Calculated properties

Q: What does r2SCAN+rVV10 give for NbS2ICl in Cm?
A: The magnetic moment is 0.00 Bohr magnetons per atom.

Q: What does r2SCAN+U give for Fe3TiO6 in P1?
A: The mass density is 5.00 g/cc.

Q: What does r2SCAN+U give for CrSi2O5 in Imma?
A: The largest atom-resolved magnetic moment is 2.94 Bohr magnetons, the magnetic polarization J is 0.00 T and the energy advantage of parallel spin alignment over the best alternative arrangement is -146 meV per magnetic atom.

Q: What does r2SCAN meta-GGA give for Rb3HgF5 in P4/mmm?
A: The formation enthalpy is -2.46 eV atom⁻¹.